DFT results

Q: What does PBEsol give for a substitutional fluorine impurity at the oxygen site (6-fold site) in tetragonal PbFe<sub>2</sub>BaO<sub>6</sub> (P4/mmm, no. 123) (8.33% F)?
A: The electronic density of states near the Fermi level (within about 0.4 eV) is 0.291 states/eV per atom, the spin polarization P close to the Fermi level is -26.88 %, the M<sub>tot</sub> per cell is 13.97 μ_B and the largest local spin magnetic moment μ<sub>spin</sub> is 2.909 μ_B.

Q: What does optB88-vdW give for a substitutional phosphorus impurity at the sulfur site (site 3 of 4) in monoclinic Mo<sub>3</sub>WS<sub>4</sub>Te<sub>4</sub> (Pm, no. 6) (25% P) (remark: doubtful: the average over energy may be far from the value at the Fermi level itself, and can even change the other way)?
A: The electronic density of states near the Fermi level (within about 0.4 eV) is 0.405 states/eV per atom.

Q: What does WC give for hexagonal NiRh (P-6m2, no. 187)?
A: The electronic density of states near the Fermi level (within about 0.4 eV) is 1.475 states/eV per atom, the spin polarization P close to the Fermi level is -29.85 % and the largest local spin magnetic moment μ<sub>spin</sub> is 0.871 μ_B.

Q: What does LDA give for Pt substituting for Au in AuGa (Pnma) (25% Pt)?
A: The electronic density of states near the Fermi level (within about 0.4 eV) is 0.227 states/eV per atom.